Computed values

* clean Co(0001), reaction [C2H5O]* + MoCl5 → Cl* + [C2H5O]MoCl4* at a full inhibitor layer of ethanol (bound by EtOH → C2H5O* + ½ H2; 5.4 per nm²), cell footprint 1.47 nm²: r²SCAN+rVV10 reacting Mo-O distance at the transition state 2.93 Å, reacting Mo-Cl distance at the transition state 4.09 Å, reacting Cl-Co distance at the transition state 2.30 Å
* Co native oxide surface model: wurtzite CoO(0001), 5.7 OH/nm², all bridging, reaction MoCl5 → MoCl4* + Cl* at a full inhibitor layer of 3-hexyne (bound by hexyne + H* → C6H11*; 2.8 per nm²), less one molecule per cell,, cell footprint 1.40 nm²: r²SCAN+rVV10 reacting Mo-O distance at the transition state 1.69 Å, reacting Cl-Co distance at the transition state 2.28 Å, reacting Mo-Cl distance at the transition state 3.29 Å